| compound | symmetry | system | method | remark | result |
|---|---|---|---|---|---|
| CHf2InNb | No. 123 | - | r²SCAN | - | frequency of the lowest Γ-point optical mode (negative values denote imaginary frequencies) 99.36 cm^-1 |
| GaAlBP3 | Imm2 | on the lattice of GaAlBAs3 | r²SCAN | without LO-TO splitting | highest Γ-point phonon frequency 587 cm^-1 |
| MoN2 (molybdenum dinitride) | No. 194 | +1.2% uniaxial strain along [11-20] | PET-OMAD-S (machine-learned potential) | - | V/N 9.4 Å³/atom |
| As2Ba3N8O6P4 | No. 2 | - | MACE-MPA-0 (machine-learned potential) | - | V/N 14.0 Å³/atom |
| TiSiO4 (titanium orthosilicate) | No. 82 | +1% biaxial strain in the (001) plane | HSE06 | - | computed direct gap Eg,dir 6.033 eV |
| MoZn4Zr | No. 216 | -0.5% biaxial strain in the (111) plane | rMS-RPBEl | - | electronic density of states near the Fermi level (within about 0.2 eV) 0.443 states/eV per atom; strain energy 1.111 meV atom⁻¹; mean in-plane stress (negative in compression) -1.335 GPa |
| LiS8 | No. 2 | at 3 GPa | HSE06+D3(BJ) | without LO-TO splitting | highest Γ-point phonon frequency 751 cm^-1 |
| BaCaPtSr2 | No. 123 | - | PBEsol | - | V/N 40.8 Å³/atom |